DFT results

With SG4, we obtain for AuAgSrSiTe₃Se (space group P1, #1) (remark: doubtful: the cell and its end members may not have kept one structure) a ΔH_mix relative to SrAg₂SiTe₃Se (P1) and SrAu₂SiTe₃Se (P1) of -9.447 meV atom⁻¹.